DFT results

Formula, Symmetry, Theory, Remark, Mean density of states in a window of roughly ±0.2 eV centred on E_F [states/eV per atom]
CuAuSn8, C222, DFT-r2SCAN, doubtful, 0.414